DFT results

At the dielectric-dependent range-separated hybrid r2SCAN level, Cd_B in free-standing monolayer h-BN shows a stable charge state at midgap Fermi level of -1 e, an upper limit of the stable charge-state range of 1 e and a lowest accessible stable charge state q of -1 e.
According to HSE06, an adatom of O on the Se face on free-standing monolayer MoSSe (Janus 2H) has a stable charge state at midgap Fermi level of 0.00 e and a sole stable charge state of 0.00 e.
According to dielectric-dependent range-separated hybrid r2SCAN, Pt on Te's site in free-standing monolayer 2H-MoTe2 has a stable charge state at midgap Fermi level of 0.00 e, an upper limit of the stable charge-state range of 1 e and a lowest accessible stable charge state q of -1 e.
At the r2SCAN+rVV10 level, Fe on Mo's site in free-standing monolayer 2H-MoS2 shows a stable charge state at midgap Fermi level of 0.00 e.
At the HSE06 level, substitutional N at the S site in a freestanding 2H-WS2 monolayer under a compressive biaxial strain of 2% shows a stable charge state at midgap Fermi level of -1 e, an upper limit of the stable charge-state range of 0.00 e and a lowest accessible stable charge state q of -1 e.
At the dielectric-dependent range-separated hybrid r2SCAN level, Br substitutional at the Se site of freestanding single-layer 2H-MoSe2 shows a stable charge state at midgap Fermi level of 1 e, an upper limit of the stable charge-state range of 1 e and a lowest accessible stable charge state q of -1 e.
At the HSE06 level, an adatom of Ge on free-standing monolayer 2H-WSe2 shows a stable charge state at midgap Fermi level of 0.00 e, an upper limit of the stable charge-state range of 1 e and a lowest accessible stable charge state q of 0.00 e.
At the HSE06 level, substitutional Pd on the Pt site in freestanding 1T-PtSe2 monolayer shows a stable charge state at midgap Fermi level of 0.00 e, an upper limit of the stable charge-state range of 0.00 e and a lowest accessible stable charge state q of -1 e.
According to rev-vdW-DF2, C_S in free-standing monolayer Janus 2H-WSSe has a stable charge state at midgap Fermi level of 0.00 e.
At the HSE06 level, Pd on S's site in free-standing monolayer 1T-SnS2 (remark: a further charge may be stable) shows a stable charge state at midgap Fermi level of 0.00 e, an upper limit of the stable charge-state range of 2 e and a lowest accessible stable charge state q of 0.00 e.
According to r2SCAN+rVV10, substitutional P on the In site in freestanding InSe monolayer has a stable charge state at midgap Fermi level of 0.00 e.
At the r2SCAN+rVV10 level, a vacancy of S beside a vacancy of S in the same plane in free-standing monolayer 1T-HfS2 (remark: a further charge may be stable) shows a stable charge state at midgap Fermi level of 2 e.